FeAlO3 (R32) was studied in rigid-ion Morse (force field), where its lowest optical phonon at the zone centre (negative if imaginary) equals 227.9 cm⁻¹.
La2NiTiO6 (P4/mmm) was studied in PET-OMat-S (machine-learned potential), where its lowest optical phonon at the zone centre (negative if imaginary) equals -102.7 cm⁻¹.
BaInBO3F2 (P-62c) was studied in GGA-PBEsol, where its lowest optical phonon at the zone centre (negative if imaginary) equals 66.47 cm⁻¹.
Within MACE-MPA-0 (machine-learned potential), BiPbO2 (P63/mmc) is found to have a lowest optical phonon at the zone centre (negative if imaginary) of 19.97 cm⁻¹.
Within SevenNet-l3i5 (machine-learned potential), Sr2HfTiO6 (I4/m) is found to have a lowest optical phonon at the zone centre (negative if imaginary) of -42.55 cm⁻¹.
Hg3S2Te (P3m1) was studied in PET-OMAD-S (machine-learned potential), where its lowest optical phonon at the zone centre (negative if imaginary) equals 16.28 cm⁻¹.
Within GGA-PBEsol, ScGaIn2N4 (P-42m) is found to have a lowest optical phonon at the zone centre (negative if imaginary) of 114.3 cm⁻¹, a mean electronic relative permittivity of 7.105 and a long-wavelength refractive index (mean over directions) of 2.666.
BaAg5 (P6/mmm) (constrained to the BaSn5 lattice) was studied in MACE-MPA-0 (machine-learned potential), where its lowest optical phonon at the zone centre (negative if imaginary) equals -50.30 cm⁻¹.
wurtzite InAs (P63mc) (+3% biaxial (0001) strain at constant perpendicular cell length) was studied in GGA-PBE, where its lowest optical phonon at the zone centre (negative if imaginary) equals 41.78 cm⁻¹.
Within PET-OMat-S (machine-learned potential), Fe4Co3Pd (Im-3m) is found to have a lowest optical phonon at the zone centre (negative if imaginary) of -40.18 cm⁻¹.
Within RPBE, MgPbSe2 (R3m) is found to have a lowest optical phonon at the zone centre (negative if imaginary) of 30.75 cm⁻¹.
Zr6SiGeO16 (C2) was studied in rigid-ion Morse (force field), where its lowest optical phonon at the zone centre (negative if imaginary) equals 93.55 cm⁻¹.